Relaxed structures from a DFT study of these cases:
- an N vacancy with added H near the interface of Al2O3 on GaN(0001)
- an N vacancy near the interface of Al2O3 on GaN(0001)

They can include metastable forms and reference structures, such as a clean host or a free molecule. Learned potentials proposed many of the starting structures, and made any amorphous part.

A periodic cell (Al52Ga75H5N74O79, charge +1, net moment 1 μB), relaxed in r2SCAN:
285
Lattice="11.4785 0 0 -0.4415 11.47 0 -0.3313 -0.3754 23.6772" pbc="T T T"
N 0.804 10.113 0.043
N 2.542 4.005 0.06
N 11.008 4.779 0.115
N 6.558 0.157 0.238
N 0.328 1.698 0.203
N 8.706 2.557 0.17
N 4.733 6.274 0.19
N 6.991 8.45 0.179
N 3.924 9.38 0.189
N 1.698 7.081 0.258
N 10.081 7.853 0.298
N 9.146 10.909 0.307
Ga 5.185 1.491 0.676
Ga 2.158 2.207 0.711
Ga 10.483 3.036 0.8
Ga 7.309 3.965 0.765
Ga 4.317 4.476 0.763
Ga 1.259 5.257 0.813
Ga 9.569 5.997 0.813
Ga 3.493 7.591 0.836
Ga 5.701 9.789 0.837
Ga 2.564 10.648 0.75
Ga 10.969 11.349 0.818
Ga 8.293 0.776 0.883
Ga 6.589 6.584 0.86
Ga 0.365 8.378 0.853
Ga 8.696 9.067 0.908
N 5.203 1.461 2.661
N 2.125 2.215 2.675
N 10.519 2.989 2.74
N 7.415 3.752 2.74
N 4.319 4.499 2.721
N 1.25 5.277 2.748
N 2.559 10.64 2.709
N 8.301 0.711 2.796
N 9.645 6.034 2.785
N 6.544 6.801 2.804
N 3.452 7.578 2.768
N 0.375 8.35 2.781
N 8.739 9.102 2.823
N 5.668 9.864 2.767
N 10.966 11.389 2.752
Ga 3.449 0.953 3.348
Ga 6.519 0.198 3.376
Ga 0.368 1.711 3.373
Ga 8.745 2.502 3.396
Ga 5.652 3.23 3.357
Ga 2.563 3.987 3.374
Ga 10.965 4.766 3.408
Ga 7.871 5.522 3.414
Ga 4.77 6.283 3.384
Ga 1.689 7.059 3.409
Ga 10.081 7.82 3.411
Ga 6.972 8.584 3.432
Ga 3.886 9.372 3.382
Ga 0.814 10.13 3.414
Ga 9.192 10.896 3.411
N 6.526 0.194 5.324
N 3.436 0.949 5.306
N 0.36 1.704 5.327
N 8.755 2.481 5.347
N 5.651 3.235 5.312
N 2.55 3.993 5.329
N 4.764 6.3 5.333
N 3.877 9.37 5.331
N 10.959 4.759 5.359
N 7.866 5.531 5.354
N 1.675 7.054 5.354
N 10.076 7.824 5.358
N 6.978 8.605 5.37
N 0.797 10.12 5.354
N 9.196 10.894 5.356
Ga 4.322 4.51 5.942
Ga -0.077 -0.072 6.001
Ga 8.298 0.692 5.971
Ga 5.195 1.458 5.961
Ga 2.115 2.211 5.982
Ga 10.523 2.973 5.993
Ga 7.417 3.747 5.967
Ga 1.239 5.271 6.001
Ga 9.63 6.039 5.983
Ga 6.538 6.809 5.965
Ga 3.442 7.582 5.965
Ga 0.358 8.337 5.998
Ga 8.758 9.106 5.989
Ga 5.643 9.884 5.972
Ga 2.557 10.643 5.982
N 8.298 0.679 7.921
N 5.179 1.46 7.907
N 2.103 2.209 7.941
N 7.417 3.748 7.914
N 4.316 4.521 7.883
N 9.617 6.034 7.93
N 6.543 6.825 7.908
N 3.433 7.588 7.914
N 8.771 9.104 7.937
N 5.635 9.894 7.918
N 2.539 10.642 7.932
N -0.068 -0.084 7.958
N 10.527 2.961 7.953
N 1.226 5.27 7.972
N 0.355 8.328 7.951
Ga 8.741 2.462 8.541
Ga 5.637 3.245 8.511
Ga 2.577 3.984 8.549
Ga 4.771 6.31 8.496
Ga 6.982 8.627 8.517
Ga 6.519 0.213 8.56
Ga 3.426 0.942 8.591
Ga 0.357 1.679 8.634
Ga 10.911 4.759 8.582
Ga 7.848 5.539 8.555
Ga 1.683 7.069 8.578
Ga 10.073 7.802 8.587
Ga 3.867 9.378 8.55
Ga 0.798 10.098 8.619
Ga 9.199 10.894 8.581
N 5.627 3.266 10.437
N 4.776 6.328 10.421
N 6.495 0.257 10.51
N 3.397 0.938 10.549
N 8.737 2.466 10.479
N 2.599 3.98 10.512
N 7.814 5.544 10.517
N 10.072 7.769 10.541
N 6.99 8.674 10.45
N 3.852 9.392 10.497
N 9.217 10.902 10.53
N 0.349 1.648 10.634
N 10.877 4.756 10.558
N 1.697 7.043 10.563
N 0.805 10.039 10.59
Ga 7.389 3.733 11.042
Ga 1.227 5.228 10.989
Ga 10.472 2.939 11.127
Ga 4.37 4.566 11.074
Ga 6.51 6.876 11.057
Ga 3.486 7.599 11.084
Ga 8.773 9.123 11.08
Ga 5.639 9.931 11.056
Ga 8.284 0.686 11.175
Ga 5.152 1.527 11.16
Ga 2.123 2.224 11.217
Ga 0.341 8.255 11.241
Ga 2.538 10.633 11.221
Ga 9.534 6.033 11.257
Ga -0.514 11.288 11.296
H 8.335 0.665 12.713
O 1.124 5.044 12.825
O 6.562 7.379 12.829
O 4.808 1.905 12.937
O 7.296 3.382 12.866
O 4.722 4.765 12.939
O 3.858 7.516 12.892
O 9.057 8.98 12.915
O 5.351 9.993 12.88
O 1.805 2.463 13.07
O 10.378 3.008 13.069
O 9.019 6.152 13.116
O -0.267 10.73 13.102
O 2.555 10.889 13.128
O 0.226 7.888 13.16
Al 8.121 7.684 13.635
Al 5.572 3.295 13.723
Al 0.477 3.62 13.766
Al 5.284 8.372 13.796
Al 8.707 2.889 13.851
Al 3.997 6.079 13.918
Al 0.839 6.404 13.902
Al 4.185 10.876 13.917
Al 10.55 9.209 14.05
Al 1.106 11.178 14.303
Al 2.762 2.424 14.571
O 8.617 1.342 14.78
O -0.305 5.257 14.771
O 2.4 6.226 14.776
O 6.95 8.616 14.846
Al 9.33 5.745 14.874
O 5.442 0.481 15.039
O 4.071 3.552 15.022
O 4.235 9.411 14.966
O 8.962 4.017 15.144
O 5.062 6.856 15.062
O 9.663 7.638 15.081
O 0.358 0.83 15.151
O 6.616 2.965 15.2
O 0.702 9.687 15.249
O 9.413 10.233 15.214
Al 10.099 0.48 15.346
O 2.921 0.814 15.342
O 1.28 3.203 15.394
Al 6.957 1.174 15.58
O 7.519 5.948 15.623
Al 7.929 9.634 15.938
Al 6.485 7.315 16.108
Al 7.432 4.225 16.211
Al 4.424 0.867 16.534
Al -0.158 5.001 16.549
Al 2.39 6.509 16.525
O 7.188 11.079 16.544
Al 0.557 1.948 16.624
Al 4.273 3.949 16.728
Al 4.047 9.158 16.654
O 10.292 1.29 16.9
O 9.739 5.82 16.878
O 2.531 8.243 16.872
Al 0.975 9.212 16.907
O 0.747 6.376 16.984
Al 9.64 7.62 16.968
O 7.977 8.26 17.069
O 6.099 1.453 17.213
O 5.886 4.516 17.279
O 5.319 8.066 17.344
O 3.764 2.384 17.41
O -0.188 3.479 17.447
O 3.251 5.261 17.418
O 10.778 8.912 17.436
O 3.953 10.752 17.459
O 8.468 3.81 17.705
Al 9.492 2.438 17.902
Al 7.08 0.347 18.061
O 1.208 1.568 18.326
O 1.531 9.949 18.5
Al 9.145 5.363 18.56
O 8.441 1.188 18.733
Al 5.909 4.67 19.048
O 9.719 7.183 18.955
Al 5.075 7.693 19.061
Al 10.26 9.282 19.12
Al 3.486 2.401 19.179
Al 0.446 3.373 19.243
Al 1.472 0.052 19.275
O 2.227 3.733 19.329
O 8.632 10.088 19.334
Al 4.045 10.656 19.349
O 5.877 10.777 19.263
O 10.767 4.914 19.369
Al 2.962 5.38 19.375
O 4.702 6.011 19.401
O 3.733 8.813 19.415
O -0.695 11.033 19.355
O 7.559 5.242 19.52
O 1.71 6.67 19.485
O 3.356 0.624 19.556
O 10.403 2.295 19.565
Al 9.71 0.369 19.657
O 4.964 3.325 19.731
Al 1.928 8.48 19.654
Al -0.164 6.634 19.765
O 6.514 8.05 19.948
Al 7.069 9.661 19.894
O 0.107 8.491 20.056
H 9.863 2.817 20.197
O 1.554 -0.235 21.158
O 0.56 3.575 21.246
O 6.742 2.057 21.339
O 3.129 5.127 21.301
Al 7.691 5.143 21.283
O 3.952 10.636 21.303
O 9.265 0.614 21.408
O 3.422 2.304 21.435
O 8.994 3.831 21.499
O 10.795 6.29 21.511
O 2.028 8.694 21.469
Al 5.317 2.986 21.626
O 5.964 4.832 21.64
Al 3.16 0.469 21.697
O 8.045 6.83 21.749
O 4.832 7.65 21.742
O 10.015 9.249 21.729
O 7.244 9.707 21.659
Al 0.469 9.617 21.791
Al 2.255 3.659 21.857
Al 10.677 4.519 21.937
Al 6.64 8.013 21.934
Al 8.297 2.102 22.003
Al 4.533 5.904 22.032
Al 3.663 9.015 22.017
Al 9.663 7.493 22.161
Al 8.754 10.456 22.181
H 6.264 -0.243 22.894
H -0.014 1.302 22.859
H 1.372 6.738 22.916
N 3.105 0.538 23.642
N 5.263 2.878 23.631

A periodic cell (Al52Ga75H5N74O79, charge +4), relaxed in HSE06:
285
Lattice="11.4785 0 0 -0.4415 11.47 0 -0.3313 -0.3754 23.6772" pbc="T T T"
N 2.562 3.989 0.002
N 10.957 4.776 0.008
N 6.99 8.576 0.126
N 6.555 0.203 0.202
N 0.326 1.711 0.16
N 4.742 6.276 0.163
N 1.667 7.07 0.206
N 10.085 7.86 0.232
N 3.911 9.374 0.158
N 9.178 10.888 0.203
N 8.716 2.481 0.263
Ga 5.117 1.445 0.681
Ga 2.15 2.202 0.678
Ga 1.288 5.224 0.73
Ga 2.545 10.647 0.717
Ga 10.514 3.031 0.766
Ga 4.294 4.478 0.752
Ga 3.422 7.609 0.802
Ga 0.392 8.432 0.814
Ga 5.649 9.894 0.807
Ga 10.973 11.364 0.773
Ga 8.328 0.646 0.867
Ga 7.206 3.4 0.892
Ga 10.036 6.13 0.92
Ga 6.249 7.07 0.938
Ga 8.721 9.105 0.865
N 2.115 2.224 2.646
N 5.193 1.472 2.652
N 10.505 3 2.705
N 7.383 3.76 2.72
N 4.303 4.513 2.7
N 1.222 5.284 2.682
N 9.632 6.044 2.74
N 3.436 7.586 2.733
N 0.356 8.358 2.74
N 5.653 9.882 2.738
N 2.547 10.648 2.68
N 10.954 11.398 2.714
N 8.294 0.706 2.776
N 6.52 6.828 2.762
N 8.732 9.118 2.781
Ga 3.426 0.956 3.349
Ga 6.508 0.21 3.391
Ga 0.364 1.712 3.36
Ga 8.76 2.484 3.41
Ga 5.589 3.235 3.396
Ga 2.535 3.994 3.359
Ga 10.973 4.746 3.419
Ga 7.85 5.543 3.372
Ga 4.719 6.287 3.403
Ga 1.667 7.066 3.389
Ga 10.073 7.87 3.425
Ga 6.975 8.645 3.446
Ga 3.866 9.386 3.377
Ga 0.804 10.147 3.402
Ga 9.199 10.909 3.419
N 6.514 0.215 5.323
N 3.425 0.968 5.299
N 0.346 1.722 5.307
N 8.739 2.5 5.333
N 5.634 3.254 5.315
N 2.535 4.017 5.305
N 10.944 4.781 5.339
N 7.851 5.555 5.292
N 4.752 6.322 5.322
N 1.661 7.075 5.327
N 10.063 7.846 5.344
N 3.866 9.391 5.317
N 0.785 10.14 5.336
N 9.185 10.914 5.349
N 6.967 8.631 5.359
Ga -0.085 -0.053 6.01
Ga 8.285 0.707 5.987
Ga 5.18 1.471 5.981
Ga 2.102 2.232 5.98
Ga 10.515 2.991 5.994
Ga 7.405 3.773 5.963
Ga 4.301 4.532 5.953
Ga 1.229 5.298 6.001
Ga 9.615 6.06 5.978
Ga 6.527 6.833 5.963
Ga 3.423 7.61 5.969
Ga 0.351 8.361 6.004
Ga 8.748 9.133 6.005
Ga 5.623 9.908 5.99
Ga 2.541 10.662 5.99
N 8.284 0.708 7.93
N 5.171 1.486 7.923
N 2.092 2.238 7.934
N 10.517 2.994 7.937
N 7.405 3.781 7.896
N 4.308 4.551 7.881
N 9.605 6.064 7.911
N 6.535 6.855 7.89
N 3.422 7.624 7.909
N 0.345 8.363 7.948
N 8.76 9.137 7.938
N 5.62 9.926 7.93
N 2.524 10.67 7.937
N -0.081 -0.057 7.96
N 1.217 5.303 7.957
Ga 8.734 2.499 8.539
Ga 5.63 3.278 8.518
Ga 2.564 4.016 8.547
Ga 4.762 6.345 8.496
Ga 6.972 8.657 8.526
Ga 6.51 0.242 8.59
Ga 3.41 0.971 8.597
Ga 0.342 1.71 8.632
Ga 10.903 4.792 8.58
Ga 7.838 5.569 8.553
Ga 1.672 7.102 8.583
Ga 10.063 7.832 8.592
Ga 3.85 9.411 8.574
Ga 0.784 10.132 8.645
Ga 9.189 10.926 8.603
N 4.773 6.37 10.414
N 8.738 2.514 10.464
N 5.625 3.302 10.451
N 2.594 4.017 10.503
N 10.877 4.798 10.547
N 7.807 5.574 10.5
N 10.064 7.808 10.538
N 6.982 8.711 10.451
N 3.833 9.439 10.526
N 6.485 0.296 10.562
N 3.381 0.982 10.566
N 0.332 1.687 10.624
N 1.689 7.086 10.558
N 0.792 10.089 10.627
N 9.202 10.945 10.555
Ga 7.398 3.771 11.048
Ga 1.222 5.271 10.987
Ga 5.128 1.574 11.141
Ga 10.47 2.988 11.135
Ga 4.364 4.613 11.073
Ga 6.512 6.906 11.059
Ga 3.479 7.63 11.096
Ga 8.764 9.156 11.095
Ga 5.631 9.95 11.081
Ga 8.29 0.75 11.186
Ga 2.084 2.274 11.191
Ga -0.09 -0.129 11.332
Ga 9.527 6.068 11.252
Ga 0.329 8.292 11.254
Ga 2.522 10.686 11.264
H 8.399 0.852 12.742
O 1.192 5.067 12.817
O 6.599 7.398 12.821
O 7.328 3.378 12.87
O 4.742 4.82 12.931
O 3.856 7.519 12.898
O 9.063 9.026 12.925
O 5.352 9.959 12.909
O 4.708 2.076 12.954
O 1.85 2.441 13.103
O 10.433 3.009 13.057
O 9.01 6.168 13.082
O 0.239 7.96 13.168
O -0.285 10.848 13.166
O 2.566 11.054 13.217
Al 5.664 3.426 13.728
Al 8.158 7.7 13.654
Al 0.55 3.638 13.764
Al 5.322 8.308 13.81
Al 8.765 2.808 13.855
Al 3.957 6.088 13.934
Al 0.839 6.443 13.876
Al 4.172 10.726 13.964
Al 3.295 2.179 14.112
Al 10.528 9.274 14.068
Al 1.44 -0.145 14.399
O -0.34 5.375 14.687
Al 9.341 5.723 14.839
O 2.376 6.25 14.805
O 8.624 1.335 14.928
O 6.944 8.589 14.863
O 5.275 0.522 15.006
O 4.106 3.525 14.987
O 5.087 6.812 15.039
O 4.231 9.319 14.996
O 9.005 3.979 15.116
O 9.613 7.633 15.055
O 6.631 2.931 15.185
O 0.714 9.803 15.299
O 9.39 10.206 15.293
O 0.205 0.919 15.39
O 2.722 1.032 15.44
O 1.071 3.482 15.482
Al 6.885 1.144 15.584
O 7.53 5.893 15.593
Al 10.006 0.43 15.657
Al 7.897 9.586 15.991
Al 6.498 7.254 16.099
Al 7.481 4.181 16.187
Al -0.084 4.741 16.381
Al 4.348 0.858 16.583
Al 1.003 2.017 16.559
Al 2.321 6.395 16.573
O 7.082 11.034 16.553
Al 4.269 3.902 16.689
Al 4.009 9.06 16.676
O 9.779 5.728 16.838
Al 9.638 7.522 16.918
O 2.472 8.149 16.89
Al 0.994 9.216 16.912
O 0.756 6.048 17.122
O 7.968 8.171 17.072
O 6.021 1.415 17.199
O 5.888 4.466 17.22
O 5.301 7.989 17.343
O 9.908 0.818 17.374
O -0.282 3.246 17.442
O 3.294 5.201 17.45
O 10.835 8.761 17.397
O 3.895 10.698 17.426
O 3.721 2.382 17.452
O 8.466 3.738 17.693
Al 9.599 2.453 17.909
Al 7.02 0.347 18.081
O 1.239 1.511 18.338
Al 9.191 5.291 18.509
O 1.597 9.904 18.506
O 9.739 7.093 18.943
O 8.162 1.264 19.042
Al 5.918 4.642 18.959
Al 5.092 7.633 19.056
Al 10.286 9.166 19.06
O 8.653 10.022 19.11
Al 9.815 0.3 19.24
Al 3.535 2.374 19.236
O 5.852 10.683 19.216
Al 1.496 -0.013 19.271
Al 0.352 3.181 19.305
Al 4.035 10.586 19.317
O -0.615 10.867 19.335
O 2.223 3.647 19.434
O 10.778 4.805 19.431
O 7.54 5.236 19.441
Al 2.964 5.31 19.352
O 4.725 5.952 19.445
O 3.753 8.75 19.431
O 1.757 6.614 19.494
O 3.4 0.59 19.567
O 10.255 2.21 19.586
Al 1.944 8.414 19.631
O 5.061 3.282 19.739
Al -0.111 6.55 19.676
Al 7.125 9.617 19.784
O 6.54 8.005 19.93
O 0.136 8.404 20.01
Al 8.547 2.062 20.666
O 1.587 -0.254 21.145
O 9.365 0.502 21.176
Al 7.689 5.127 21.178
O 0.558 3.439 21.273
O 3.151 5.097 21.308
O 3.98 10.605 21.3
O 6.974 2.161 21.42
O 3.525 2.271 21.433
O 8.963 3.89 21.39
O 10.833 6.264 21.469
O 2.029 8.665 21.453
Al 3.196 0.44 21.641
Al 5.456 2.975 21.585
O 7.319 9.671 21.558
Al 10.645 4.469 21.696
O 6.018 4.815 21.727
O 10.048 9.199 21.675
Al 0.471 9.597 21.709
Al 2.282 3.605 21.75
O 8.041 6.767 21.807
O 4.863 7.632 21.751
Al 6.666 8.019 21.842
Al 4.567 5.881 21.957
Al 3.667 8.987 21.966
Al 8.812 10.473 22.035
Al 9.69 7.461 22.06
H -0.029 1.327 22.816
H 6.27 -0.197 22.859
H 8.165 2.09 22.941
H 1.338 6.742 22.865
N 3.094 0.532 23.616
N 5.266 2.868 23.644
N 0.468 9.749 23.674

A periodic cell (Al52Ga75H5N74O79, charge +3, net moment 1 μB), relaxed in HSE06:
285
Lattice="11.4785 0 0 -0.4415 11.47 0 -0.3313 -0.3754 23.6772" pbc="T T T"
N 2.546 4 0.018
N 10.937 4.787 0.041
N 0.796 10.111 0.01
N 6.992 8.548 0.129
N 6.554 0.183 0.21
N 0.329 1.71 0.168
N 4.767 6.273 0.172
N 1.687 7.07 0.22
N 10.07 7.841 0.243
N 3.914 9.371 0.164
N 9.169 10.905 0.212
N 8.704 2.505 0.278
Ga 5.158 1.472 0.68
Ga 2.156 2.205 0.685
Ga 4.298 4.48 0.745
Ga 1.254 5.242 0.75
Ga 2.551 10.645 0.723
Ga 10.507 3.03 0.771
Ga 7.275 3.652 0.834
Ga 3.463 7.596 0.812
Ga 0.377 8.397 0.819
Ga 5.665 9.852 0.812
Ga 10.97 11.359 0.778
Ga 8.309 0.682 0.871
Ga 9.801 6.075 0.882
Ga 6.425 6.898 0.89
Ga 8.716 9.106 0.858
N 5.194 1.47 2.656
N 2.116 2.224 2.653
N 10.505 2.999 2.712
N 7.386 3.763 2.736
N 4.306 4.511 2.7
N 1.225 5.283 2.698
N 3.438 7.585 2.743
N 0.358 8.357 2.747
N 5.655 9.88 2.745
N 2.549 10.647 2.686
N 10.955 11.398 2.719
N 8.294 0.706 2.782
N 9.628 6.043 2.764
N 6.526 6.825 2.777
N 8.733 9.117 2.78
Ga 3.432 0.957 3.344
Ga 6.509 0.208 3.384
Ga 0.362 1.714 3.358
Ga 8.748 2.491 3.398
Ga 5.607 3.234 3.379
Ga 2.541 3.996 3.356
Ga 10.967 4.756 3.409
Ga 7.849 5.54 3.391
Ga 4.735 6.29 3.389
Ga 1.67 7.066 3.388
Ga 10.072 7.858 3.413
Ga 6.972 8.63 3.433
Ga 3.871 9.384 3.374
Ga 0.804 10.143 3.397
Ga 9.195 10.907 3.412
N 6.516 0.213 5.324
N 3.427 0.966 5.3
N 0.348 1.721 5.31
N 8.741 2.498 5.334
N 5.636 3.252 5.313
N 2.538 4.015 5.309
N 10.946 4.78 5.341
N 7.853 5.553 5.318
N 4.754 6.32 5.322
N 1.663 7.074 5.332
N 10.065 7.845 5.344
N 3.868 9.39 5.321
N 0.786 10.139 5.337
N 9.187 10.912 5.349
N 6.969 8.629 5.358
Ga 4.306 4.531 5.945
Ga -0.084 -0.054 6.003
Ga 8.287 0.707 5.979
Ga 5.183 1.472 5.973
Ga 2.104 2.231 5.974
Ga 10.515 2.991 5.987
Ga 7.405 3.769 5.961
Ga 1.229 5.295 5.995
Ga 9.618 6.06 5.977
Ga 6.528 6.833 5.96
Ga 3.427 7.606 5.963
Ga 0.351 8.36 5.997
Ga 8.749 9.13 5.997
Ga 5.628 9.906 5.982
Ga 2.543 10.661 5.984
N 8.287 0.707 7.929
N 5.173 1.485 7.921
N 2.094 2.237 7.934
N 10.519 2.992 7.937
N 7.407 3.778 7.9
N 4.31 4.55 7.88
N 9.609 6.063 7.915
N 6.537 6.855 7.894
N 3.424 7.621 7.908
N 0.348 8.362 7.948
N 8.763 9.136 7.937
N 5.624 9.925 7.928
N 2.526 10.669 7.936
N -0.079 -0.058 7.958
N 1.219 5.301 7.958
Ga 8.736 2.497 8.534
Ga 5.632 3.276 8.514
Ga 2.567 4.015 8.541
Ga 7.841 5.568 8.548
Ga 4.764 6.343 8.492
Ga 6.975 8.656 8.521
Ga 6.513 0.24 8.583
Ga 3.412 0.969 8.591
Ga 0.344 1.709 8.626
Ga 10.905 4.79 8.576
Ga 1.674 7.101 8.577
Ga 10.065 7.831 8.588
Ga 3.854 9.409 8.565
Ga 0.786 10.13 8.639
Ga 9.192 10.924 8.598
N 5.626 3.299 10.45
N 4.777 6.367 10.413
N 6.986 8.71 10.449
N 8.741 2.512 10.463
N 2.597 4.016 10.502
N 10.878 4.796 10.548
N 7.81 5.573 10.499
N 10.066 7.807 10.537
N 3.837 9.436 10.519
N 6.488 0.295 10.559
N 3.382 0.98 10.563
N 0.335 1.686 10.623
N 1.691 7.084 10.557
N 0.794 10.086 10.624
N 9.207 10.945 10.554
Ga 7.4 3.769 11.043
Ga 1.224 5.269 10.984
Ga 5.129 1.571 11.136
Ga 10.472 2.987 11.133
Ga 4.367 4.612 11.07
Ga 6.516 6.906 11.057
Ga 3.482 7.629 11.09
Ga 8.769 9.156 11.093
Ga 5.633 9.948 11.075
Ga 8.293 0.748 11.183
Ga 2.086 2.272 11.188
Ga -0.084 -0.13 11.331
Ga 9.528 6.067 11.25
Ga 0.332 8.29 11.251
Ga 2.526 10.68 11.257
H 8.399 0.848 12.74
O 1.19 5.064 12.815
O 6.605 7.401 12.819
O 7.329 3.374 12.866
O 4.745 4.818 12.931
O 3.863 7.52 12.892
O 9.071 9.031 12.924
O 5.358 9.957 12.905
O 4.709 2.074 12.951
O 1.85 2.444 13.103
O 10.432 3.006 13.057
O 9.011 6.173 13.082
O 0.242 7.958 13.167
O -0.275 10.853 13.168
O 2.574 11.028 13.197
Al 5.665 3.423 13.727
Al 8.164 7.707 13.654
Al 0.546 3.638 13.769
Al 5.327 8.311 13.808
Al 8.764 2.81 13.856
Al 3.963 6.09 13.93
Al 0.838 6.44 13.875
Al 4.177 10.728 13.96
Al 3.296 2.181 14.108
Al 10.538 9.279 14.071
Al 1.46 -0.147 14.402
O -0.344 5.369 14.679
Al 9.336 5.726 14.841
O 2.381 6.247 14.794
O 8.635 1.337 14.931
O 6.948 8.595 14.861
O 5.306 0.511 14.998
O 4.11 3.52 14.987
O 5.09 6.817 15.035
O 4.235 9.322 14.995
O 9 3.984 15.113
O 9.614 7.636 15.056
O 6.637 2.931 15.181
O 0.712 9.797 15.294
O 9.393 10.209 15.291
O 0.219 0.915 15.399
O 2.767 0.988 15.393
O 1.059 3.475 15.489
Al 6.897 1.143 15.586
O 7.524 5.895 15.593
Al 10.015 0.43 15.662
Al 7.902 9.589 15.994
Al 6.499 7.26 16.1
Al 7.474 4.184 16.191
Al -0.095 4.749 16.382
Al 4.352 0.853 16.568
Al 0.934 2.035 16.598
Al 2.324 6.398 16.563
O 7.096 11.039 16.562
Al 4.264 3.895 16.694
Al 4.01 9.065 16.677
O 9.771 5.731 16.831
Al 9.641 7.525 16.924
O 2.473 8.153 16.877
Al 0.991 9.215 16.913
O 0.748 6.072 17.086
O 7.968 8.171 17.068
O 6.024 1.417 17.192
O 5.883 4.46 17.227
O 5.303 7.994 17.339
O 9.928 0.824 17.377
O 3.712 2.37 17.442
O -0.304 3.25 17.443
O 3.283 5.196 17.437
O 10.829 8.775 17.397
O 3.899 10.701 17.424
O 8.46 3.744 17.688
Al 9.575 2.448 17.928
Al 7.019 0.355 18.085
O 1.232 1.506 18.339
Al 9.183 5.298 18.508
O 1.589 9.902 18.504
O 9.733 7.106 18.931
O 8.174 1.285 19.025
Al 5.908 4.642 18.973
Al 5.086 7.639 19.056
Al 10.279 9.166 19.067
O 8.645 10.029 19.108
Al 3.508 2.374 19.23
O 5.85 10.7 19.223
Al 1.495 -0.014 19.277
Al 9.817 0.302 19.253
Al 0.331 3.222 19.329
Al 4.03 10.592 19.323
O -0.617 10.866 19.344
O 2.199 3.656 19.411
O 10.777 4.826 19.389
O 7.54 5.232 19.445
Al 2.957 5.311 19.353
O 4.712 5.958 19.421
O 3.745 8.757 19.415
O 1.747 6.616 19.483
O 3.388 0.589 19.562
O 10.256 2.221 19.598
Al 1.938 8.415 19.636
O 5.03 3.282 19.732
Al -0.124 6.553 19.689
Al 7.119 9.626 19.793
O 6.531 8.018 19.926
O 0.129 8.402 20.013
Al 8.549 2.078 20.672
O 1.583 -0.255 21.154
O 9.352 0.502 21.169
Al 7.686 5.13 21.194
O 0.547 3.478 21.279
O 3.145 5.1 21.304
O 3.969 10.605 21.298
O 6.965 2.182 21.389
O 3.493 2.275 21.431
O 8.97 3.895 21.388
O 10.817 6.26 21.47
O 2.027 8.666 21.453
Al 5.447 2.987 21.592
O 7.312 9.677 21.563
Al 3.188 0.444 21.661
O 5.995 4.825 21.68
O 4.853 7.634 21.739
O 10.043 9.204 21.681
Al 0.469 9.598 21.73
Al 2.272 3.617 21.78
Al 10.634 4.476 21.776
O 8.042 6.785 21.774
Al 6.662 8.02 21.854
Al 4.557 5.885 21.976
Al 3.663 8.989 21.981
Al 8.804 10.478 22.048
Al 9.683 7.464 22.078
H -0.025 1.323 22.825
H 6.272 -0.218 22.868
H 1.36 6.74 22.879
H 8.17 2.108 22.955
N 3.109 0.538 23.628
N 5.287 2.885 23.64
